Simulation summary

| Formula | Symmetry | Case | Theory | Remark | Integrated spin magnetization in the atom's Voronoi volume [electrons] |
|---|---|---|---|---|---|
| diamond cubic silicon | Fd-3m | B_Si–Ni_i center, charge 0, spin 1/2, about Cs symmetry, nucleus: Si with 4 Si at 2.36 to 2.44 Å and 1 Ni at 2.44 Å, 2.44 Å from the atom with the most spin, mean of 2 alike | r2SCAN on HSE06 geometries | another electronic state than HSE06's | 0.033 |